- ordered Hf0.25Zr0.75N [R-3m], (10-11) surface plane, terminated by half a layer of Zr, with N, Zr, N and Hf beneath: r²SCAN work function 3.83 eV
- BaPtSi3 [I4mm], (001) surface plane, terminated by half a layer of Ba, with Si beneath: r²SCAN work function 1.95 eV
- Ti9O2N4 [P-3c1], (0001) surface plane, O-terminated, with 3 Ti beneath: r²SCAN work function 4.42 eV
- LuCu2O4 [I4_1/a], (101) surface plane, O-terminated, with O and 3 Cu beneath: r²SCAN work function 6.53 eV